Calculated properties

Ba3Sc2PuO9 in P-3m1 was studied in r²SCAN+U, where its net magnetic moment μ equals 0.13 μB per atom.
Within r²SCAN+U, SnFeF₄ in No. 2 is found to have an electron occupation of the 3d subshell per iron atom of 6.1, an iron 3d band centre (filled states only, valence band top at zero) of -3.25 eV, an electron occupation of the 5s subshell per tin atom of 1.7, a tin 5s band centre (filled states only, valence band top at zero) of -4.65 eV, an electron occupation of the 5p subshell per tin atom of 0.8 and a tin 5p band centre (filled states only, valence band top at zero) of -5.18 eV.
Within r2SCAN, CuTi₄Si₄ in No. 12 is found to have a bulk elastic modulus of 156 GPa.
ZnBiF₆ in No. 148 was studied in r2SCAN, where its Bi 6s contribution to N(E_F) in states per eV per Bi atom equals 0.68, its Bi 6p contribution to N(E_F) in states per eV per Bi atom equals 0.008, its Zn 3d contribution to N(E_F) in states per eV per Zn atom equals 0.10 and its F 2p contribution to N(E_F) in states per eV per F atom equals 0.22.
RuY₂La in No. 62 was studied in r2SCAN, where its La 5d contribution to N(E_F) in states per eV per La atom equals 0.87, its La 4f contribution to N(E_F) in states per eV per La atom equals 0.093, its Y 4d contribution to N(E_F) in states per eV per Y atom equals 0.92 and its Ru 4d contribution to N(E_F) in states per eV per Ru atom equals 0.35.
Within r2SCAN, Sr2HoReO6 in Fm-3m is found to have a 450 nm reflectance of 13 %, a 550 nm reflectance of 11 %, a 633 nm reflectance of 9 % and a 650 nm reflectance of 9 %.
Ag₅Y₆Sb in No. 71 was studied in r2SCAN, where its distance between the nearest yttrium and silver atoms equals 3.02 Å and its distance between the nearest yttrium and antimony atoms equals 3.17 Å.
In₃TlF₁₀ in No. 51 was studied in r2SCAN, where its m*_DOS (electrons) equals 1.3 m_e, its effective density of states for electrons at T = 300 K equals 3.5e+19 cm⁻³, its CB1–CB2 separation equals 1.08 eV, its m_h* equals 6.2 m_e, its hole DOS effective mass equals 9.8 m_e and its valence band effective density of states N_v at 300 K equals 7.7e+20 cm⁻³.
Fe2PtCl8 in C2/m was studied in r²SCAN+U+rVV10, where its Fe spin moment magnitude (with SOC) equals 3.84 Bohr magnetons and its Cl spin moment magnitude (with SOC) equals 0.14 Bohr magnetons.
SnAuY in No. 186 was studied in r2SCAN, where its imaginary part of the interband dielectric function at 0.5 eV equals 1.2, its imaginary part of the interband dielectric function at 0.75 eV equals 7.6, its imaginary part of the interband dielectric function at 1 eV equals 20, its imaginary part of the interband dielectric function at 1.25 eV equals 15, its imaginary part of the interband dielectric function at 1.5 eV equals 14 and its imaginary part of the interband dielectric function at 2 eV equals 31.
Within r²SCAN+U, HfCoSr₂O₆ in No. 123 is found to have a log-log slope of magnetic moment versus volume of 0.41 and a bulk modulus under hydrostatic loading of 164 GPa.
PtCoHf₂ in No. 63 was studied in r²SCAN + spin-orbit coupling, where its Co orbital moment for magnetization along the c axis equals 0.074 Bohr magnetons and its m_orb(Co) for M ∥ a equals 0.069 Bohr magnetons.